AgBiS2 (R-3m), neutral Ag vacancy, 28-atom cell, from the pure elements by r²SCAN+rVV10 (remark: doubtful: it includes the strain energy of another functional's geometry) => E_f 0.44 eV
ordered Ta0.25Nb0.75As0.25P0.75 (Pmm2), neutral Nb-site vacancy (V_{Nb}) (next to 4 As and 2 P), 32-atom cell, from the pure elements by r²SCAN => E_f 3.95 eV